First-principles data

1. Ba₃Ti₂NbO₉ (space group Cmmm): RPBE E_f -2.99 eV/atom
2. Mg3Pb5S7Se (space group R3m): PET-MAD-S 1.6 (machine-learned potential) E_f -1.01 eV/atom
3. LuSc5Ta2O14 (space group C2), +3.6% biaxial strain in the (001) plane: PET-MAD-S 1.6+D3(BJ) (machine-learned potential) V/N 12.1 Å3/atom
4. HfZr₂N₃ (space group P3̄m1): DFT-r2SCAN V/N 11.9 Å3/atom
5. NbWC₂ (space group Pmmm), at 3 GPa: DFT-r2SCAN computed energy band gap 0.00 eV
6. Nb₃Zn (space group Pmm2): vdW-DF-cx density of electronic states g(E) within roughly 0.2 eV on either side of the Fermi level 0.972 states/eV per atom
7. Zr₃N₂ (space group R3̄c), +2.4% shear strain between [0001] and [1-100]: PET-OMat-S (machine-learned potential) elastic strain energy 2.477 meV per atom, shear stress 2.261 GPa
8. PdNi₃Ge₂Si₂ (space group Pm): MACE-MPA-0 (machine-learned potential) E_f -0.41 eV/atom
9. elemental manganese (space group Fm3̄m), at 6 GPa: DFT-PBEsol theoretical density 8.980 g/cc, mean NN distance 2.431 Å, closest interatomic contact involving manganese 2.431 Å [lab value: Mn (bcc) at ambient pressure: density 7.47 g/cm³]
10. TiSiC2 (space group P-4m2): DFT-PBE lowest optical phonon frequency at Γ (imaginary shown as negative) 264.0 cm^-1
11. HfPtS₄ (space group P4̄m2): SevenNet-0 (machine-learned potential) (remark: without LO-TO splitting) highest-frequency Γ mode without LO–TO splitting 333 cm^-1
12. Zn₅S₂Se₂Te (space group I4̄m2): PET-OMat-S (machine-learned potential) E_f -0.68 eV/atom
13. YLuO3 (space group R3c): DFT-PBEsol lattice constant a 5.683 Å, lattice parameter c 14.82 Å, theoretical density 7.494 g/cc, mean NN distance 2.183 Å, shortest Lu–X distance (X in the first shell) 2.172 Å, d_max from Lu to its first coordination shell 2.286 Å
14. PbSiAs₂ (space group R3m): SCAN density of electronic states g(E) within roughly 0.2 eV on either side of the Fermi level 0.444 states/eV per atom
15. CdZn4Te5 (space group I-4m2), +1% uniaxial strain along [001], other dimensions held: DFT (LDA) harmonic average of the effective mass of holes over crystal directions 0.169 mₑ, elastic strain energy 0.528 meV per atom, axial stress under uniaxial loading (tensile positive) 0.728 GPa
16. CuZn₂InSe₄ (space group I4̄2m), at 2 GPa: DFT-PBE relative change in volume ΔV/V0 -3.308 %